First-principles data

| formula | symmetry | method | remark | energy of mixing from Ta2Nb2Mn and Ta2Nb2Fe in the I4/mmm structure [meV/atom] |
|---|---|---|---|---|
| Ta<sub>4</sub>Nb<sub>4</sub>MnFe | Cmmm | hybrid DFT (HSE06) | doubtful: the cells may be in different spin or electronic states, so their differences needn't come from the stated change | 51.19 |